Simulation summary

Task: estimate the r2SCAN+rVV10 result for the reaction Si-O + H2S → Si-SH + H-O of one molecule with one Si-O bond in a-SiO2 (1 OH per 6 Si, Si36O75H6 supercell) (lowest found in a search over such bonds) (remark: barely checked against measurements; the glass is a bond-switching model; probably about 0.2 eV too low, to judge by coupled cluster on molecules).
Answer: saddle-point energy (isolated molecule + pristine glass taken as zero) 0.95 eV

Task: estimate the LDA result for (Ca, O)-codoped rock-salt AlN with 2.08% of the cations replaced by Ca and 2.08% of the anions by O (stress-free, one quasi-random Al47CaN47O cell) (remark: the same calculation in r2SCAN+rVV10 missed its lab check).
Answer: energy above the wurtzite phase 203.0 meV per formula unit

Q: What does PBEsol on r2SCAN geometries give for Pt diffusing by the vacancy mechanism in hexagonal hafnium metal in P63/mmc (on Hf's site, paired with a vacancy of Hf) (remark: not checked against measurements)?
A: The barrier to migration parallel to the (001) plane is 0.87 eV, the upper bound on the 3D migration barrier is 0.92 eV, the highest transition-state energy among the impurity hops, referenced to the ground-state impurity–vacancy complex is 0.87 eV and the vacancy–solute binding energy, positive for attraction is 0.09 eV.

Task: estimate the HSE06 result for Co substituting for Al in rhombohedral perovskite lanthanum aluminum oxide (in its lowest form at each charge) (remark: rough, as the host's stress is far from linear; the supercell may bias an open shell's anisotropy; a doubtful electronic state; not checked against measurements).
Answer: CTL (+1/0) referenced to the valence band edge, cell volume changed hydrostatically by -1.5% 0.989 eV, CTL (+1/0) referenced to the valence band edge, cell volume changed hydrostatically by +1.5% 0.976 eV, Fermi level above EV at which the stable charge state changes between +1 and 0, with +2% biaxial strain in the (001) plane 0.889 eV, (+1/0) charge transition level above the VBM at -1% strain under uniaxial stress along [100] 0.903 eV and (+1/0) charge transition level above the VBM at +1% strain under uniaxial stress along [100] 0.947 eV

Q: What does r2SCAN give for substitutional W on the Al sublattice at the Σ7 (321)/[-111] STGB in CsCl-type NiAl (substituting on the most compressed Al site, one solute atom per 0.92 nm²) (remark: not checked against measurements)?
A: The E_seg vs. substitutional solute in bulk NiAl (E_seg < 0: segregation favored) is 0.16 eV.

Q: What does TASK on r2SCAN geometries give for Sb-doped InGaZnO4 (R3m, 11.1% of Ga sites substituted, 1.4×10²¹ cm⁻³) (crystal with Ga and Zn in separate layers, periodic array of neutral dopants, at the undoped r2SCAN lattice, site symmetry m, no spin-orbit coupling) (remark: not checked against measurements; another form is close in energy, and other methods may prefer it)?
A: The computed centroid of the Sb s-derived gap state above the VBM is 1.89 eV, the computed Sb-s impurity band bottom relative to EV is 1.51 eV, the computed E_top − E_VBM of the Sb s in-gap band is 1.99 eV, the percentage occupation of the Sb s level in the gap is 100 % and the share on Sb of the Sb s level in the gap is 32 %.

Task: estimate the optB88-vdW//rev-vdW-DF2 result for *AlH(CH3)2 decomposition to *AlH(CH3) + *CH3 over the Al-terminated (100) facet of RuAl already covered by 22.3 Ru adatoms per nm² (1.07 nm² cell) (remark: the same calculation in rev-vdW-DF2 missed its lab check on clean surfaces' barriers; a bond is so stretched that an adsorbate may be little more than its pieces; the program warned about an electronic state; an adsorbed state may be short-lived; it may split as it lands; the layer has a lower arrangement that the search missed; the layer is metastable; further bonds break past the saddle).
Answer: energy barrier for the surface reaction from the adsorbed initial state 0.07 eV

Task: estimate the r2SCAN result for an O atom (bonded to 3 Ga; 3.51 Å from the defect) at interstitial H (charge -1; as a hydroxyl; nearest metals Ga at 2.4 Å, In at 2.6 Å, Ga at 2.7 Å, Ga at 2.8 Å and Ga at 3.1 Å) in amorphous In-Ga oxide (In:Ga = 1:2) (remark: such values missed their lab check; a learned potential made the glass; metals trap two of the electrons, and in HSE06 such forms are almost never as stable as charge +1; includes a lasting rearrangement of the glass).
Answer: ¹⁷O quadrupole coupling C_Q (eQV_zz/h) 5.77 MHz and asymmetry parameter of the nuclear quadrupole interaction 0.40

Task: estimate the ωB97M-V/SMD//B3LYP-D4 result for the 2nd intermediate of Ga-As scission in GaAs wet etching (etchant HF, water solvent, cluster model Ga(OH)2(H2O)-AsH2) (4 further explicit waters, etchant at 1 mol/L, a path on which the metal first binds the new group; at this point: with the bond whole and a new group other than water on the metal).
Answer: WBI(Ga–As_leaving) 0.43, intrinsic atomic orbital partial charge on the central gallium atom 1.27 e, net atomic charge of the leaving As from IAO population analysis 0.29 e and Ga-F Wiberg bond order (new bond) 0.55

Task: estimate the r2SCAN on HSE06 geometries result for Sn on Ga's site next to a vacancy of Ga in β-Ga2O3 in C2/m (charge -1, spin 1/2, on the Ga site with 4 O at a mean 1.84 Å and the Ga site with 4 O at a mean 1.84 Å, about Cs symmetry, nucleus: Ga with 4 O at 1.83 to 1.86 Å, 4.28 Å from the atom with the most spin) (remark: this charge is never the stable one; the isotropic part lacks core polarization; in a test radical the isotropic part was over 25% off the all-electron value).
Answer: isotropic hf interaction constant a of ⁶⁹Ga -6.02 MHz and b(⁶⁹Ga) (axial hf term, A∥ = a + 2b) 0.32 MHz

Task: estimate the TASK on r2SCAN+rVV10 geometries result for hexagonal 2H-MoTe2 (P63/mmc) with Te sites 2.08% occupied by Sb (5.4×10²⁰ dopants/cm³) (bulk layered crystal, periodic array of neutral dopants, at the undoped r2SCAN+rVV10 lattice, no spin-orbit coupling) (remark: not checked against measurements).
Answer: ΔE_VBM (doped minus undoped, host cores aligned) 0.078 eV, unfolded weight at the valence band edge Ev 90 %, Sb share of the VB edge 4.8 %, shift of the conduction band minimum on doping, referenced to the host atomic cores 0.021 eV, Bloch spectral weight of the CB edge 98 % and antimony character of the conduction band edge 0.3 %

Q: What does PBEsol give for Hf diffusion along the (10-11)[1-210] symmetric tilt grain boundary in hcp Ru (remark: the same calculation in r2SCAN missed its lab check)?
A: The energy barrier for migration along [1-210] of the pair formed by Hf on a Ru site and a Ru vacancy is 2.14 eV and the energy barrier for migration along [10-1-2] of the pair formed by Hf on a Ru site and a Ru vacancy is 3.01 eV.

Task: estimate the transition-state theory on HSE06-D3(BJ)//r2SCAN+rVV10 result for the reaction Ga(CH3)2* → GaCH3* + CH3* (decomposition of an adsorbed fragment; the group's CH3 moves to a surface Ge atom that is three or more bonds from its site, and its Ga atom bonds to a surface Ge atom that is two bonds from its site) at the two atoms of one dimer (Ge-Ga(CH3)2 and Ge-CH3) on Ge(001)-(2×1) with no spectator adsorbates around the reaction site (2.56 nm² cell) (remark: r2SCAN+rVV10 missed its lab check on barriers; may be too high, as neighbouring dimers tilt alike at a saddle).
Answer: log10 of the rate coefficient for crossing the barrier, in s⁻¹, at 300 °C 7.1, log10 of the rate coefficient for crossing the barrier, in s⁻¹, at 400 °C 7.8 and log10 of the rate coefficient for crossing the barrier, in s⁻¹, at 500 °C 8.4

Q: What does HISS give for a defect pair of Al substituting for Si and antisite Si on the N sublattice in β-trisilicon tetranitride (on the N site with 3 Si neighbours at a mean 1.73 Å, net spin 1 μB at charge +3 and 0 μB at charge +2, in a metastable form at charge +2) (remark: one charge is never the lowest (negative U); such values missed their lab check)?
A: The PL band width W(0 K) for electron capture by the +3 state is 0.70 eV.

Q: What does RPBE+D4 give for P substituting for Al at the coincidence interface of NiAl(110) with two sheets of graphene (one solute atom per 1.04 nm², matched at 9:20 surface cells, rotated by 30°, graphene strained by 0.8% and -1.2%) (remark: not checked against measurements; an idealized interface, with no sites tried inside the graphene)?
A: The E_seg at the most stable segregation site, relative to a substitutional site in bulk NiAl (negative if bound) is -0.94 eV.

Q: What does PBEsol ΔSCF on r2SCAN+rVV10 geometries give for a C atom (in a molecule with no bond to the surface; bonded to N and 2 C; C-N 1.36 Å, C-C 1.40 to 1.41 Å) of intact adsorbed benzotriazole on hydroxylated α-Al2O3(0001) surface with 15.3 bridging OH groups per nm² (coverage 0.73 per nm²) (remark: not checked against measurements)?
A: The core-level C 1s binding-energy shift (relative to C bonded to N and 2 C in gaseous benzotriazole, 1.36, 1.39 and 1.41 Å from its heavy neighbours) is -1.36 eV.

Task: estimate the PBEsol result for a random distribution of Ar on the Mo sublattice of cubic molybdenum in Im-3m (6.0 per 100 lattice sites).
Answer: electronic density of states at the Fermi energy, N(EF) 0.64 states/(eV atom)

Task: estimate the r2SCAN+rVV10 result for the band of the Ga-F stretch of F bonded to Ga and W (mixed with the Zn-O stretch of OH bonded to two Zn; one mode per cell) at the reacting site after the step O-H* + WF6 → O-WF5* + HF on amorphous InGaZnO4 slab bearing 6.9 OH per square nanometer of surface (1.2 nm² cell) (remark: such values missed their lab check in r2SCAN+rVV10; one small patch, and a learned potential made the glass; the product may have lower forms; less sure, as it couples to atoms that were held).
Answer: harm. freq. 470 cm⁻¹ and vibrational wavenumber in the harmonic approximation with hydrogen exchanged for deuterium 471 cm⁻¹

Task: estimate the transition-state theory on HSE06-D3(BJ)//r2SCAN+rVV10 with a CCSD(T) cluster correction result for the etch step (*O)2SiF2 + ClF3(g) → (*O)SiF3 + *OClF2 (ClF3 breaking the Si-O back bond; once the site has reacted with 1 HF) on a-SiO2 with 4.1 F atoms/nm² (at the Si that starts bonded to F at 1.56, F at 1.57, O at 1.60 and O at 1.60 Å, whose 1.60 Å bond breaks, 1.45 nm² cell) (remark: r2SCAN+rVV10 missed its lab check on barriers; a lower path may exist; one patch of a glass that a learned potential made; one site of one small amorphous model; the surface is metastable, as it has a lower form).
Answer: log10 of the forward rate per vacant site (s⁻¹) from the gas at a reactant partial pressure of 1 Torr and 25 °C -9.5, log10 of the forward rate per vacant site (s⁻¹) from the gas at a reactant partial pressure of 1 Torr and 250 °C -5.3, log10 of the forward rate per vacant site (s⁻¹) from the gas at a reactant partial pressure of 1 Torr and 600 °C -2.9, log₁₀[k(25 °C)/s⁻¹] for reaction from the adsorbed complex -2.4, log₁₀[k(250 °C)/s⁻¹] for reaction from the adsorbed complex 3.5 and log₁₀[k(600 °C)/s⁻¹] for reaction from the adsorbed complex 6.6

Q: What does optB88-vdW//rev-vdW-DF2 give for the reaction SiH3CH3* → SiH2CH3* + H* on Si-terminated NbSi2(10-12) precovered with 7.8 CH3 per nm² (1.53 nm² cell) (remark: the same calculation in rev-vdW-DF2 missed its lab check on clean surfaces' barriers; the barrier may be far too high, as the path may not begin at the reactant's lowest pose; the surface itself rearranges; the layer rearranges into a higher form than its reference, and a lower one may exist; may include a further rebuilding of the surface; any barrier to entering the layer is left out)?
A: The apparent activation barrier, referenced to the gas-phase reactant is 0.24 eV.

Task: estimate the r2SCAN+rVV10 result for the removal of one surface atom as SiBr(g) on 4H-SiC(000-1) (top C atoms each bonded to one H) after replacing 9.2 H/nm² with Br (0.98 nm² cell) (remark: not checked against measurements; a rebuilt layer, which a real surface needn't reach; an upper bound; on the hexagonally stacked one of this polytype's two terraces).
Answer: E_rem, lowest value among the sites found, any ligands sourced from the surface 4.88 eV

Q: What does DD-PBE0 + transition-state theory with r2SCAN prefactors give for oxygen vacancy (V_O) in amorphous indium gallium zinc oxide with In:Ga:Zn = 3:1:1 (mean over samples) (remark: a learned potential made the glass; not checked against measurements)?
A: The base-10 logarithm of the defect diffusivity in cm²/s at 100 °C, Fermi energy at the conduction band edge, with trapping at charge 0 is -20.8.

Q: What does HISS give for an O vacancy with added F near the interface of amorphous HfO2 on amorphous SiO2 (1.5 Å into the amorphous SiO2 from interface 1) (remark: one site in one model; a metastable level in HSE06; the same calculation in HSE06 missed its lab check)?
A: The (+1/0) charge transition level above the a-HfO2 VBM is 5.50 eV and the (0/-1) charge transition level above the a-HfO2 VBM is 5.39 eV.

Task: estimate the r2SCAN+rVV10 on rev-vdW-DF2 geometries result for an ordered monolayer of the phosphonic acid C18H39O3P (R-PO(OH)2 → RPO3* + H2, R = octadecyl) on clean platinum (111) surface (5 molecules per nm², 1 per cell) (remark: not checked against measurements).
Answer: monolayer formation energy per molecule from the uncoated substrate and the vapor (negative values favorable) -1.44 eV and bare-substrate work function 5.84 eV